{"compound": "LaY₃O₆", "space_group": "Ia3̄", "method": "r²SCAN", "average linear thermal expansivity at room temperature [×10⁻⁶ K⁻¹]": 6.7, "average linear thermal expansion coefficient between 300 and 1000 K [×10⁻⁶ K⁻¹]": 7.7, "coefficient of thermal expansion at room temperature in the full quasiharmonic approximation [×10⁻⁶ K⁻¹]": 6.8, "mode-averaged Grüneisen parameter ⟨γ⟩ at room temperature": 1.29, "rate of pressure rise with temperature at constant volume at room temperature [MPa/K]": 2.8, "zero-point lattice expansion ΔV/V [% of volume]": 0.59}
{"compound": "ZnIn2Se4", "space_group": "P-42m", "method": "r2SCAN+rVV10 and r2SCAN", "remark": "signs depend on the cell's orientation", "piezoelectric matrix element d14 (strain-charge form) [pC/N]": 7.9, "piezoelectric matrix element d36 (strain-charge form) [pC/N]": 7.2}